When a Cl atom (in Cl2HOSi; bonded to Si; one of 2 alike) of the adsorbed product of the step O-SiCl3* + H2O → O-SiCl2(OH)* + HCl (earlier: SiCl4 binds at O-H and loses Cl as HCl) on amorphous SiO₂ surface at a coverage of 4.1 OH per nm² (adsorbed at an areal density of 0.69/nm²) is calculated with r²SCAN ΔSCF on r²SCAN+rVV10 geometries (remark: its lab check passed, but had no case like this; one small patch, and a learned potential made the glass; the surface is metastable, as it has a lower form; the product may have lower forms), the Cl 2p3/2 binding energy (referenced to the vacuum level of the adsorbate-free surface, calibrated to one measured line) is 205.92 eV.

We ran PBEsol ΔSCF on r²SCAN+rVV10 geometries on a Cl atom (bonded to Hf; one of 2 alike) of intact adsorbed HfCl4 on hydroxylated monoclinic HfO2(-111), with 2.3 terminal OH and 2.3 bridging OH per nm² (coverage 0.76 per nm²) (remark: its lab check passed, but had no case like this; partly dissociated, with a bond stretched by over 18%; at best metastable, as a reacted form is lower; a bond of the surface opens) and found that its Cl 2p3/2 binding energy (referenced to the vacuum level of the adsorbate-free surface, calibrated to one measured line) is 203.23 eV.

When a Cl atom (bonded to Hf, and to Al of the surface; Cl-Hf 2.56 Å, Cl-surface Al 2.29 Å) of intact adsorbed HfCl4 on bare α-Al2O3(0001) (coverage 0.73 per nm²) is calculated with PBEsol ΔSCF on r²SCAN+rVV10 geometries (remark: its lab check passed, but had no case like this; at best metastable, as a reacted form is lower), the Cl 2p3/2 binding energy (referenced to the vacuum level of the adsorbate-free surface, calibrated to one measured line) is 205.13 eV.